First-principles data

3C-SiC (space group F-43m), Cu on Si's site, 3C polytype, charge -2, spin 1/2, about C1 symmetry, nucleus: Cu with 4 C at 2.01 to 2.04 Å, part of the defect and with the most spin by r²SCAN on HSE06 geometries (remark: transition-metal guests' couplings missed their lab check; much of the isotropic part may be the PAW potential's error; the orbital term is left out, and may be large) -> ⁶³Cu isotropic hyperfine constant -127 MHz